DFT results

With DFT-HSE06, we obtain for MgZn5Se2Te4 in P3m1 a formation energy of -0.7 eV atom⁻¹.